Computed values

Formula  Symmetry  Method  Result
Au₂AgCu₂Sn₂  C2/m  DFT-r2SCAN  density ρ 11.25 g/cm3; mean nearest-neighbour distance 2.632 Å; unit-cell edge length a 10.15 Å; cell parameter along the b axis 4.387 Å; unit-cell parameter c 5.865 Å; lattice parameter β (conventional cell) 101.7 degrees
Ag₂ScGaS₄  I-42m  DFT-r2SCAN  density ρ 4.176 g/cm3; mean nearest-neighbour distance 2.375 Å; unit-cell edge length a 5.612 Å; unit-cell parameter c 11.58 Å; Sc-site bond length averaged over the 4 nearest neighbours 2.471 Å
Y₆FeBi₂  P-62m  DFT-PBEsol  density ρ 6.929 g/cm3; mean nearest-neighbour distance 3.052 Å; unit-cell edge length a 8.235 Å; unit-cell parameter c 4.111 Å; Bi-site bond length averaged over the 9 nearest neighbours 3.254 Å
W2Co3Cu  R-3m  DFT-r2SCAN  density ρ 13.54 g/cm3; mean nearest-neighbour distance 2.481 Å; unit-cell edge length a 4.671 Å; unit-cell parameter c 11.84 Å; W-site bond length averaged over the 16 nearest neighbours 2.801 Å
PbMoSe3Te  Pm  r²SCAN+rVV10  density ρ 7.046 g/cm3; mean nearest-neighbour distance 2.612 Å; unit-cell edge length a 6.546 Å; cell parameter along the b axis 3.602 Å; unit-cell parameter c 7.160 Å; lattice parameter β (conventional cell) 111.2 degrees
Pd₅CoCu₄Bi₂  Cm  DFT-PBEsol  density ρ 11.64 g/cm3; mean nearest-neighbour distance 2.629 Å; unit-cell edge length a 14.18 Å; cell parameter along the b axis 3.832 Å; unit-cell parameter c 7.825 Å; lattice parameter β (conventional cell) 122.0 degrees
VMo₃Se₇Te  P3m1  rev-vdW-DF2  density ρ 6.737 g/cm3; mean nearest-neighbour distance 2.546 Å; unit-cell edge length a 3.338 Å; unit-cell parameter c 26.04 Å; V-site bond length averaged over the 6 nearest neighbours 2.497 Å
SrCu₂S₄  I4₁/a  DFT-r2SCAN  density ρ 3.884 g/cm3; mean nearest-neighbour distance 2.327 Å; S-site bond length averaged over the 2 nearest neighbours 2.232 Å